DFT results

GaAl3In2Zn2Sr2 (C2); r²SCAN; density of states within about 0.2 eV of the Fermi level: 0.261 states/eV per atom